First-principles data

At the r²SCAN level, La3Rh2Sn4 (C2/m) shows an interband ε2 (3 eV) of 12 and an interband ε2 (5 eV) of 8.4.

According to r²SCAN, orthorhombic InCo2Hf2 (Immm, no. 71) has an interband ε2 (0.5 eV) of 56, an interband ε2 (0.75 eV) of 43, an interband ε2 (1 eV) of 36, an interband ε2 (1.25 eV) of 30, an interband ε2 (1.5 eV) of 29 and an interband ε2 (2 eV) of 20.

At the r²SCAN level, Zr3RhPtAuZn3 (P-6) shows an interband ε2 (0.5 eV) of 111, an interband ε2 (0.75 eV) of 40, an interband ε2 (1 eV) of 26, an interband ε2 (1.25 eV) of 20, an interband ε2 (1.5 eV) of 20 and an interband ε2 (2 eV) of 28.

According to r²SCAN, Mn5Si3-type Zr5Si3 (P63/mcm) has an interband ε2 (0.5 eV) of 45, an interband ε2 (0.75 eV) of 37, an interband ε2 (1 eV) of 23, an interband ε2 (1.25 eV) of 25, an interband ε2 (1.5 eV) of 25 and an interband ε2 (2 eV) of 21.

At the r²SCAN level, monoclinic PdPb2LiO6 (P2_1/c, no. 14) shows an interband ε2 (3 eV) of 6.2 and an interband ε2 (5 eV) of 6.0.

At the r²SCAN level, orthorhombic RhLa2 (Pnma, no. 62) shows an interband ε2 (3 eV) of 15 and an interband ε2 (5 eV) of 7.4.

At the r²SCAN level, orthorhombic Co2ZrSc3 (Pmc2_1, no. 26) shows an interband ε2 (3 eV) of 19 and an interband ε2 (5 eV) of 8.0.

According to r²SCAN, orthorhombic RuTiSb (Pnma, no. 62) has an interband ε2 (0.5 eV) of 20, an interband ε2 (0.75 eV) of 21, an interband ε2 (1 eV) of 28, an interband ε2 (1.25 eV) of 28, an interband ε2 (1.5 eV) of 25 and an interband ε2 (2 eV) of 25.

According to r²SCAN, Th5Sn4 (P63/mcm) has an interband ε2 (3 eV) of 14 and an interband ε2 (5 eV) of 9.0.

According to r²SCAN, monoclinic La2SiBC (P2_1/m, no. 11) has an interband ε2 (3 eV) of 9.3 and an interband ε2 (5 eV) of 8.9.

At the r²SCAN level, La2Rh3CuAl4 (P-4m2) shows an interband ε2 (3 eV) of 9.3 and an interband ε2 (5 eV) of 5.6.

At the r²SCAN level, MgRuSi (Pnma) shows an interband ε2 (3 eV) of 12 and an interband ε2 (5 eV) of 8.0.